Computed values

Crystal	Symmetry	Functional	Result
Y4Ir2In5	P2/m	DFT (r2SCAN)	atomic volume 24.3 A^3/atom
C10H10N4O	P-1	r2SCAN+rVV10 shifted to the HSE06 gap	n (λ = 589 nm, E at 19° to a) 1.54; refractive index at 589 nm in a direction 36° from the b axis 1.99; refractive index at 589 nm in a direction 56° from the b axis 2.21
La2NI2Br	C2/m	r2SCAN+rVV10	La 5d orbital occupancy per atom 1.7; occupied La 5d band center relative to the valence band maximum -2.09 eV; La 4f orbital occupancy per atom 0.2; occupied La 4f band center relative to the valence band maximum -0.91 eV; N 2p orbital occupancy per atom 3.9; occupied N 2p band center relative to the valence band maximum -0.78 eV
C7H8O3S	P212121	r2SCAN+rVV10	C 2p orbital occupancy per atom 2.6; occupied C 2p band center relative to the valence band maximum -5.57 eV; H 1s orbital occupancy per atom 0.6; occupied H 1s band center relative to the valence band maximum -6.03 eV; O 2p orbital occupancy per atom 4.4; occupied O 2p band center relative to the valence band maximum -4.82 eV
MnFe2Se4	C2/m	hybrid DFT (HSE06)	computed band-gap energy 0.65 eV
Y2RhPt3In2	P3m1	DFT (r2SCAN)	Vzz at the Rh nucleus -7.94 ×10²¹ V/m²; electric field gradient asymmetry η at the rhodium nucleus 0.00
Ba2RhSb	Amm2	r2SCAN+rVV10	Ba 5p orbital occupancy per atom 6.0; EF-referenced center of mass of the occupied Ba 5p partial DOS -14.12 eV; Rh 4d orbital occupancy per atom 8.9; EF-referenced center of mass of the occupied Rh 4d partial DOS -1.66 eV; Sb 5s orbital occupancy per atom 1.7; EF-referenced center of mass of the occupied Sb 5s partial DOS -9.28 eV
Ho3WB7	Cmcm	DFT (r2SCAN)	D(EF) with spin-orbit interaction 0.12 per eV per atom
KLiUSe3	Cmcm	r2SCAN+rVV10	average Bader volume per K atom 21.8 Å³; average Bader volume per Li atom 3.5 Å³; average Bader volume per U atom 20.9 Å³; average Bader volume per Se atom 38.2 Å³
CaIn5Al	P4/mmm	DFT (r2SCAN)	dNN(In–Al) 2.89 Å; minimum In–In interatomic distance 3.14 Å; dNN(Ca–In) 3.29 Å
kesterite-type Ag2ZnGeSe4	-	r2SCAN shifted to the HSE06 gap	long-wavelength index of refraction 2.76; electronic dielectric constant 7.64; optical constant n at 589 nm 3.13; long-wavelength Δn 0.023; birefringence (λ = 589 nm) 0.109; photon energy at which the direct absorption coefficient reaches 1 μm⁻¹ 1.39 eV
Fe6CoAl	P4/mmm	DFT (r2SCAN)	width of the hyperbolic region 0.00 eV; average interband ε₂ between 800 and 2500 nm 36
AgRhF4	P21/c	DFT (r2SCAN)	stiffness coefficient c44 51.8 GPa; stiffness coefficient c55 16.7 GPa; stiffness coefficient c66 32.6 GPa; stiffness coefficient c15 15.9 GPa; stiffness coefficient c25 9.9 GPa; stiffness coefficient c35 19.3 GPa
Cu2MnCr3S8	Pmna	DFT (r2SCAN)	absolute value of eQV_zz/h at the manganese nucleus 4.42 MHz; highest ν_NQR(Mn) 1.29 MHz
RbHfSe2F	P21/m	r2SCAN+rVV10	hull distance 0.0 meV per atom; atomisation energy per atom 5.01 eV/atom; mass per unit volume 5.59 g/cc; formation enthalpy with spin-orbit coupling -2.248 eV/atom
C10H14Cl6N4Sn	P-1	r2SCAN+rVV10	dNN(N–H) 1.01 Å; dNN(C–H) 1.08 Å; dNN(C–N) 1.33 Å; dNN(H–Cl) 2.31 Å; dNN(Sn–Cl) 2.45 Å